Calculated properties

gas-phase insertion reaction of SiCl$_{2}$ with Si(CH$_{3}$)$_{4}$ giving CH$_{3}$Si(CH$_{3}$)$_{2}$SiCl$_{2}$CH$_{3}$; ωB97X-D3(BJ); Hirshfeld charge on the less positive Si at the reaction site in the product: 0.27 e; Hirshfeld charge on the more positive Si at the reaction site in the product: 0.28 e
gas-phase insertion reaction of SiHCl with SiCl(CH$_{3}$)$_{3}$ giving CH$_{3}$Si(CH$_{3}$)$_{2}$SiHCl$_{2}$; ωB97X-D3(BJ); Hirshfeld charge on the less positive Si at the reaction site in the product: 0.24 e; Hirshfeld charge on the more positive Si at the reaction site in the product: 0.29 e